hexagonal Mn3Fe2Ge3 [P63/mcm, no. 193]
functional: DFT (LDA)
density of states within about 0.4 eV of the Fermi level: 0.837 states/eV per atom
spin polarisation near the Fermi level: -48.58 %
largest spin moment on one atom: 3.064 μB

monoclinic Ta3WSTe7 [Cm, no. 8]
functional: rev-vdW-DF2
volume: 25.5 Å³/atom